Al3P2As [P3m1], -3.6% uniaxial strain along [0001] by PBE → average transverse strain 0.780 %
TiSi3O8 [P-4m2], +2% uniaxial strain along [001] by r2SCAN → average transverse strain -0.851 %
2H-WTe2 [#194], [1-100] axis strained uniaxially by +1.5% by rVV10 → average transverse strain -0.307 %
Zn4GeSiO8 [#82], [001] axis strained uniaxially by +0.75% by PBEsol → average transverse strain -0.281 %